Calculated properties

formula & space group & system & method & change of the cell's net moment with one He atom added [μB] \\
\hline
rock-salt CaSe & - & helium interstitial & r2SCAN & 0.00 \\
L12 Ga$_{3}$Sc & Pm$\bar{3}$m & helium interstitial & r2SCAN & 0.00 \\
trigonal Sc$_{2}$C & P$\bar{3}$m1 & helium interstitial & r2SCAN & 0.86 \\
Hf4GaC2 & Cmcm & interstitial He & r2SCAN & 0.00 \\
monoclinic Ru$_{2}$Y$_{2}$Si$_{2}$C & C2/m & helium interstitial & r2SCAN & 0.00 \\